DFT results

Ba$_{3}$O$_{9}$SnTi$_{2}$ (Cmmm), under 5 GPa
functional: DFT-r2SCAN
remark: doubtful
hole conductivity effective mass (directional harmonic mean): 1.214 m_0

B$_{4}$CrMo (P6/mmm)
functional: DFT-PBE
density of electronic states g(E) within roughly 0.4 eV on either side of the Fermi level: 0.452 states/eV per atom
maximum spin magnetic moment on a single atom: 1.940 μB

2H-MoTe$_{2}$ (P6$_{3}$/mmc), uniaxial [1$\bar{1}$00] strain of +3.6%, laterally clamped
functional: rVV10
remark: doubtful
electron effective mass: 0.84 m_0

beta-CSi, under uniaxial strain of -1.5% in the [110] direction
functional: GFN1-xTB (tight binding)
E$_{strained}$ − E$_{unstrained}$: 2.831 meV atom⁻¹
longitudinal stress in uniaxial tension (+) or compression (−): -5.402 GPa